Computed values

r2SCAN meta-GGA gives the point defect Oᵢ in Ta₃Ru [No. 223] an Eb of one added O atom of 1.83 eV, an effective volume of one added oxygen atom of 7.8 Å³ and an O-induced change in net cell magnetic moment (one atom added) of 0.00 Bohr magnetons.
r2SCAN meta-GGA gives interstitial O in NbSb2 [C2/m] (remark: in a cell of 18 atoms) an Eb of one added O atom of 1.56 eV and an effective volume of one added oxygen atom of 9.6 Å³.
r2SCAN meta-GGA predicts that the point defect Oᵢ in RbKHf₄Sb₄ON [No. 123] has an Eb of one added O atom of 2.90 eV, an effective volume of one added oxygen atom of 28.2 Å³ and an O-induced change in net cell magnetic moment (one atom added) of 0.00 Bohr magnetons.
r2SCAN meta-GGA predicts that interstitial O in Ba2YCu3O6 [P4/mmm] has an Eb of one added O atom of 2.80 eV, an effective volume of one added oxygen atom of -7.2 Å³, an O-induced change in net cell magnetic moment (one atom added) of 0.00 Bohr magnetons and a magnitude of the volume change on inserting one O atom of 7.2 Å³.
r2SCAN meta-GGA predicts that the point defect Oᵢ in Nb₅GaGe₃ [No. 193] has an Eb of one added O atom of 0.90 eV, an effective volume of one added oxygen atom of 10.2 Å³ and an O-induced change in net cell magnetic moment (one atom added) of 0.00 Bohr magnetons.
r2SCAN meta-GGA gives the point defect Oᵢ in Nb₅Si₃ [No. 140] an Eb of one added O atom of 2.72 eV, an effective volume of one added oxygen atom of 6.5 Å³ and an O-induced change in net cell magnetic moment (one atom added) of 0.00 Bohr magnetons.
r2SCAN meta-GGA gives the point defect Oᵢ in Ba₆Sr₄V₆O₂₅ [No. 143] an Eb of one added O atom of 1.05 eV, an effective volume of one added oxygen atom of 0.0 Å³ and an O-induced change in net cell magnetic moment (one atom added) of 0.00 Bohr magnetons.
r2SCAN meta-GGA predicts that the point defect Oᵢ in Nb₅Ru₃ [No. 229] has an Eb of one added O atom of 2.61 eV, an effective volume of one added oxygen atom of 8.5 Å³ and an O-induced change in net cell magnetic moment (one atom added) of 0.00 Bohr magnetons.